Simulation summary

InAlP2 (P-4m2), Zr on In's site by DFT-r2SCAN → Bader charge on Zr for defect charge state q = +1 1.90 e
ZrF4(-111) in the β phase, top Zr atom (originally bonded to 6 F) carrying 4 I (the surface has 4 F fewer), in-plane supercell area: 1.80 nm2 by r2SCAN+rVV10 → Bader charge q of the zirconium atom 2.24 e, overall QTAIM (Bader) charge of the ligands -1.95 e, outward movement of the Zr atom 1.28 Å, shortest bond distance from the Zr atom to the surface 2.16 Å, no. of Zr-surface bonds left 2